cubic yttria (Ia-3), (Ge_Y + Zr_Y) complex, charge +1, spin 1/2, on the Y site with 6 O at a mean 2.28 Å and the Y site with 6 O at a mean 2.28 Å, about C1 symmetry, nucleus: Y with 6 O at 2.22 to 2.37 Å, 3.81 Å from the atom with the most spin | HSE (remark: this charge is never the stable one; the isotropic part lacks core polarization) | ⁸⁹Y hyperfine A-tensor eigenvalue of smallest magnitude: -6.72 MHz | yttrium-89 principal hyperfine coupling of intermediate magnitude: -6.76 MHz | ⁸⁹Y hyperfine A-tensor eigenvalue of largest magnitude: -8.66 MHz
monoclinic hafnia, (Mg_Hf + Y_Hf) complex, charge 0, spin 1/2, about C1 symmetry, nucleus: Y with 7 O at 2.16 to 2.39 Å, part of the defect, 3.23 Å from the atom with the most spin | HSE (remark: the isotropic part lacks core polarization) | ⁸⁹Y hyperfine A-tensor eigenvalue of smallest magnitude: 0.02 MHz | yttrium-89 principal hyperfine coupling of intermediate magnitude: 0.19 MHz | ⁸⁹Y hyperfine A-tensor eigenvalue of largest magnitude: -2.33 MHz